Simulation summary

When an unsupported 0.73-nm-thick nanosheet with (110) faces, made of cubic Ni in Fm3̄m (6-atomic-layer film with current flowing along [001] at 300 K) is calculated with DFT (PBEsol) (remark: not checked against measurements), the ballistic conductance per width (Fermi level shifted by -0.2 eV) is 11.2 G₀/nm, the ballistic conductance per width (Fermi level shifted by -0.1 eV) is 12.3 G₀/nm, the ballistic conductance per width (Fermi level shifted by +0.1 eV) is 13.6 G₀/nm and the ballistic conductance per width (Fermi level shifted by +0.2 eV) is 12.3 G₀/nm. When a free-standing 0.5 nm thick (0001) film of Cu2Al3 in P-3m1 (5 atomic layers, both faces Al-terminated and cut 0.95 Å above the next Cu layer, 300 K, current along [1-100]) is calculated with RPBE on rescaled r²SCAN geometries (remark: not checked against measurements), the ballistic conductance per width (Fermi level shifted by -0.2 eV) is 7.11 G₀/nm, the ballistic conductance per width (Fermi level shifted by -0.1 eV) is 7.08 G₀/nm, the ballistic conductance per width (Fermi level shifted by +0.1 eV) is 5.78 G₀/nm and the ballistic conductance per width (Fermi level shifted by +0.2 eV) is 5.47 G₀/nm. When an unsupported 2.12-nm-thick nanosheet with (001) faces, made of tetragonal Os₂Al₃ in I4/mmm (15 atomic planes, Al termination top and bottom, bulk-truncated d_12(Al–Os) = 1.26 Å, 300 K, I ∥ [110]) is calculated with DFT (r2SCAN) (remark: not checked against measurements), the ballistic conductance per width is 14.2 G₀/nm, the ballistic conductance per cross-sectional area is 0.518 ×10¹⁵ S/m², the ratio to the bulk's ballistic conductance per area is 0.928 and the ratio to the bulk's conductivity (at the same constant relaxation time) is 1.03. When a free-standing 0.75 nm thick (101) film of CuAl2 in I4/mcm (12 atomic layers, both faces Al-terminated and cut 0.34 Å above the next Cu layer, with 4.3 Cl atoms/nm² adsorbed in an ordered layer on the top face, 300 K, current along [1-1-1]) is calculated with DFT (r2SCAN) (remark: not checked against measurements), the ballistic conductance per width (Fermi level shifted by -0.2 eV) is 4.43 G₀/nm, the ballistic conductance per width (Fermi level shifted by -0.1 eV) is 4.72 G₀/nm, the ballistic conductance per width (Fermi level shifted by +0.1 eV) is 5.12 G₀/nm and the ballistic conductance per width (Fermi level shifted by +0.2 eV) is 4.12 G₀/nm. We ran RPBE on rescaled r²SCAN geometries on a free-standing 2.9 nm thick (100) film of TaC in Fm-3m (13 atomic layers, 300 K, current along [001]) (remark: not checked against measurements) and found that its ballistic conductance per width (Fermi level shifted by -0.2 eV) is 30.6 G₀/nm, its ballistic conductance per width (Fermi level shifted by -0.1 eV) is 32.5 G₀/nm, its ballistic conductance per width (Fermi level shifted by +0.1 eV) is 36.1 G₀/nm and its ballistic conductance per width (Fermi level shifted by +0.2 eV) is 37.2 G₀/nm. We ran RPBE on rescaled r²SCAN geometries on an unsupported 0.68-nm-thick nanosheet with (112̄0) faces, made of hexagonal Ru in P6₃/mmc (5-atomic-layer slab, ordered Cl adsorption on the top side at a coverage of 5 × 10¹⁴ atoms/cm², conduction along [11̄00] at 300 K) (remark: not checked against measurements; functionals differ widely on its moments) and found that its ballistic conductance per width (Fermi level shifted by -0.2 eV) is 5.75 G₀/nm, its ballistic conductance per width (Fermi level shifted by -0.1 eV) is 6.01 G₀/nm, its ballistic conductance per width (Fermi level shifted by +0.1 eV) is 5.77 G₀/nm and its ballistic conductance per width (Fermi level shifted by +0.2 eV) is 5.66 G₀/nm. We ran DFT (r2SCAN) on an unsupported 1.17-nm-thick nanosheet with (111) faces, made of cubic HfN in Fm3̄m (conduction along [101̄] at 300 K, 9 layers of atoms, each face ending in hafnium) (remark: not checked against measurements; magnetic here, unlike the bulk, perhaps spuriously; functionals differ widely on its moments) and found that its ballistic conductance per width is 8.57 G₀/nm, its ballistic conductance per cross-sectional area is 0.567 ×10¹⁵ S/m², its ratio to the bulk's ballistic conductance per area is 0.491, its ratio to the bulk's conductivity (at the same constant relaxation time) is 0.181 and its share of the ballistic conductance in the majority spin channel is 46 %. We ran RPBE on rescaled r²SCAN geometries on a free-standing 1.75 nm thick (100) film of CoSi in P213 (32 atomic layers, both faces Co/Si-terminated and cut 0.87 Å above the next Co/Si layer, with 5.2 O atoms/nm² adsorbed in an ordered layer on the top face, 300 K, current along the less conductive in-plane <100> axis) (remark: not checked against measurements) and found that its ballistic conductance per width (Fermi level shifted by -0.2 eV) is 4.88 G₀/nm, its ballistic conductance per width (Fermi level shifted by -0.1 eV) is 4.13 G₀/nm, its ballistic conductance per width (Fermi level shifted by +0.1 eV) is 3.87 G₀/nm and its ballistic conductance per width (Fermi level shifted by +0.2 eV) is 3.92 G₀/nm. We ran DFT (r2SCAN) on an unsupported 0.87-nm-thick nanosheet with (111) faces, made of orthorhombic TiSi₂ in Fddd (a<b<c axis convention, 14 atomic layers, both sides ending in Si with the cut 0.28 Å above the next Si layer, ordered layer of adsorbed N (4.4 atoms/nm²) on the top surface, evaluated at 300 K for current along [11̄0]) (remark: not checked against measurements) and found that its ballistic conductance per width (Fermi level shifted by -0.2 eV) is 4.74 G₀/nm, its ballistic conductance per width (Fermi level shifted by -0.1 eV) is 4.55 G₀/nm, its ballistic conductance per width (Fermi level shifted by +0.1 eV) is 4.52 G₀/nm and its ballistic conductance per width (Fermi level shifted by +0.2 eV) is 4.14 G₀/nm. We ran RPBE on rescaled r²SCAN geometries on an unsupported 1.94-nm-thick nanosheet with (101̄0) faces, made of hexagonal Al₃Ir in P6₃/mmc (conduction along [12̄10] at 300 K, 16 layers of atoms, each face ending in aluminum) (remark: not checked against measurements; partly reconstructed from the ideal cut) and found that its ballistic conductance per width is 9.26 G₀/nm, its ballistic conductance per cross-sectional area is 0.365 ×10¹⁵ S/m², its ratio to the bulk's ballistic conductance per area is 1.41 and its ratio to the bulk's conductivity (at the same constant relaxation time) is 1.39. When an unsupported 4.06-nm-thick nanosheet with (110) faces, made of cubic ScAl in Pm3̄m (17-atomic-layer film with current flowing along [11̄0] at 300 K) is calculated with RPBE on rescaled r²SCAN geometries (remark: not checked against measurements), the ballistic conductance per width (Fermi level shifted by -0.2 eV) is 19.8 G₀/nm, the ballistic conductance per width (Fermi level shifted by -0.1 eV) is 18.8 G₀/nm, the ballistic conductance per width (Fermi level shifted by +0.1 eV) is 19.6 G₀/nm and the ballistic conductance per width (Fermi level shifted by +0.2 eV) is 22.1 G₀/nm. When a free-standing 1.76 nm thick (0001) film of NbSi2 in P6222 (8 atomic layers, 300 K, current along [11-20]) is calculated with PBEsol + non-self-consistent spin-orbit coupling on rescaled r²SCAN geometries (remark: not checked against measurements), the ballistic conductance per width is 9.49 G₀/nm, the ballistic conductance per cross-sectional area is 0.420 ×10¹⁵ S/m², the ratio to the bulk's ballistic conductance per area is 1.17 and the ratio to the bulk's conductivity (at the same constant relaxation time) is 0.820. We ran RPBE on rescaled r²SCAN geometries on an unsupported 3.03-nm-thick nanosheet with (0001) faces, made of hexagonal TaN in P6̄m2 (conduction along [11̄00] at 300 K, 21 layers of atoms, each face ending in tantalum) (remark: not checked against measurements; functionals differ widely on its moments) and found that its ballistic conductance per width (Fermi level shifted by -0.2 eV) is 12.6 G₀/nm, its ballistic conductance per width (Fermi level shifted by -0.1 eV) is 11.3 G₀/nm, its ballistic conductance per width (Fermi level shifted by +0.1 eV) is 7.94 G₀/nm and its ballistic conductance per width (Fermi level shifted by +0.2 eV) is 6.74 G₀/nm. We ran RPBE on rescaled r²SCAN geometries on an unsupported 1.76-nm-thick nanosheet with (100) faces, made of cubic Nb₃Al in Pm3̄n (13 atomic planes, Al/Nb termination top and bottom, 300 K, I ∥ less conductive in-plane <100> axis) (remark: not checked against measurements; functionals differ widely on its moments) and found that its ballistic conductance per width is 9.54 G₀/nm, its ballistic conductance per cross-sectional area is 0.418 ×10¹⁵ S/m², its ratio to the bulk's ballistic conductance per area is 0.435 and its ratio to the bulk's conductivity (at the same constant relaxation time) is 0.265. We ran DFT (r2SCAN) on a free-standing 0.93 nm thick (010) film of RhSi in Pnma (6 atomic layers, 300 K, current along [100]) (remark: not checked against measurements) and found that its ballistic conductance per width is 3.21 G₀/nm, its ballistic conductance per cross-sectional area is 0.268 ×10¹⁵ S/m², its ratio to the bulk's ballistic conductance per area is 2.30 and its ratio to the bulk's conductivity (at the same constant relaxation time) is 3.86. We ran PBEsol on rescaled r²SCAN geometries on an unsupported 0.69-nm-thick nanosheet with (111) faces, made of cubic AuAl₂ in Fm3̄m (6 atomic planes, Al termination top and bottom, bulk-truncated d_12(Al–Au) = 0.87 Å, 300 K, I ∥ [101̄]) (remark: not checked against measurements) and found that its ballistic conductance per width (Fermi level shifted by -0.2 eV) is 6.97 G₀/nm, its ballistic conductance per width (Fermi level shifted by -0.1 eV) is 6.30 G₀/nm, its ballistic conductance per width (Fermi level shifted by +0.1 eV) is 7.81 G₀/nm and its ballistic conductance per width (Fermi level shifted by +0.2 eV) is 6.78 G₀/nm. We ran RPBE on rescaled r²SCAN geometries on a free-standing 1.07 nm thick (10-11) film of VSi2 in P6222 (23 atomic layers, both faces Si-terminated and cut 0.60 Å above the next Si layer, 300 K, current along [11-2-3]) (remark: not checked against measurements; functionals differ widely on its moments) and found that its ballistic conductance per width is 3.86 G₀/nm, its ballistic conductance per cross-sectional area is 0.275 ×10¹⁵ S/m², its ratio to the bulk's ballistic conductance per area is 0.615 and its ratio to the bulk's conductivity (at the same constant relaxation time) is 0.309. We ran PBEsol on rescaled r²SCAN geometries on an unsupported 1.12-nm-thick nanosheet with (101̄0) faces, made of hexagonal MoP in P6̄m2 (thickness: 8 atomic layers, non-equivalent faces, top termination: P, top-side adsorbate: O (ordered, 9.7 atoms/nm²), T = 300 K, J ∥ [0001]) (remark: not checked against measurements) and found that its ballistic conductance per width (Fermi level shifted by -0.2 eV) is 7.75 G₀/nm, its ballistic conductance per width (Fermi level shifted by -0.1 eV) is 7.52 G₀/nm, its ballistic conductance per width (Fermi level shifted by +0.1 eV) is 7.28 G₀/nm and its ballistic conductance per width (Fermi level shifted by +0.2 eV) is 6.88 G₀/nm. We ran DFT (r2SCAN) on an unsupported 1.13-nm-thick nanosheet with (112) faces, made of tetragonal NbAs in I4₁md (thickness: 10 atomic layers, non-equivalent faces, top termination: Nb, top-side adsorbate: F (ordered, 3.2 atoms/nm²), T = 300 K, J ∥ [11̄0]) (remark: not checked against measurements; magnetic here, unlike the bulk, perhaps spuriously; functionals differ widely on its moments; very sensitive to the Fermi level) and found that its ballistic conductance per width (Fermi level shifted by -0.2 eV) is 1.75 G₀/nm, its ballistic conductance per width (Fermi level shifted by -0.1 eV) is 1.16 G₀/nm, its ballistic conductance per width (Fermi level shifted by +0.1 eV) is 1.84 G₀/nm and its ballistic conductance per width (Fermi level shifted by +0.2 eV) is 2.99 G₀/nm. We ran RPBE on rescaled r²SCAN geometries on an unsupported 1.86-nm-thick nanosheet with (101) faces, made of tetragonal Ru₂Al₃ in I4/mmm (31-layer slab, Al-terminated on both sides, outermost Al–Al interlayer spacing 0.58 Å before relaxation, transport along [010] at 300 K) (remark: not checked against measurements) and found that its ballistic conductance per width is 12.3 G₀/nm, its ballistic conductance per cross-sectional area is 0.505 ×10¹⁵ S/m², its ratio to the bulk's ballistic conductance per area is 1.06 and its ratio to the bulk's conductivity (at the same constant relaxation time) is 0.729. When an unsupported 2.27-nm-thick nanosheet with (110) faces, made of cubic RuSi in Pm3̄m (11-atomic-layer film with current flowing along [001] at 300 K) is calculated with RPBE on rescaled r²SCAN geometries (remark: not checked against measurements), the ballistic conductance per width (Fermi level shifted by -0.2 eV) is 18.4 G₀/nm, the ballistic conductance per width (Fermi level shifted by -0.1 eV) is 19.0 G₀/nm, the ballistic conductance per width (Fermi level shifted by +0.1 eV) is 17.4 G₀/nm and the ballistic conductance per width (Fermi level shifted by +0.2 eV) is 16.2 G₀/nm. We ran PBEsol on rescaled r²SCAN geometries on an unsupported 1.13-nm-thick nanosheet with (110) faces, made of cubic CoSi₂ in Fm3̄m (6-atomic-layer slab, ordered Cl adsorption on the top side at a coverage of 5 × 10¹⁴ atoms/cm², conduction along [11̄0] at 300 K) (remark: not checked against measurements) and found that its ballistic conductance per width is 8.45 G₀/nm, its ballistic conductance per cross-sectional area is 0.581 ×10¹⁵ S/m², its ratio to the bulk's ballistic conductance per area is 0.723, its ratio to the bulk's conductivity (at the same constant relaxation time) is 0.539 and its ratio to the clean film's ballistic conductance (along the same crystal direction) is 0.880. When an unsupported 2.27-nm-thick nanosheet with (110) faces, made of tetragonal MoSi₂ in I4/mmm (10-atomic-layer film with current flowing along [11̄0] at 300 K) is calculated with PBEsol + non-self-consistent spin-orbit coupling on rescaled r²SCAN geometries (remark: not checked against measurements), the ballistic conductance per width is 8.28 G₀/nm, the ballistic conductance per cross-sectional area is 0.284 ×10¹⁵ S/m², the ratio to the bulk's ballistic conductance per area is 2.35 and the ratio to the bulk's conductivity (at the same constant relaxation time) is 1.38. When an unsupported 4.01-nm-thick nanosheet with (110) faces, made of cubic RuAl in Pm3̄m (19-atomic-layer film with current flowing along [11̄0] at 300 K) is calculated with DFT (r2SCAN) (remark: not checked against measurements; a slightly lower magnetic state may exist), the ballistic conductance per width (Fermi level shifted by -0.2 eV) is 54.9 G₀/nm, the ballistic conductance per width (Fermi level shifted by -0.1 eV) is 53.0 G₀/nm, the ballistic conductance per width (Fermi level shifted by +0.1 eV) is 46.4 G₀/nm and the ballistic conductance per width (Fermi level shifted by +0.2 eV) is 39.3 G₀/nm.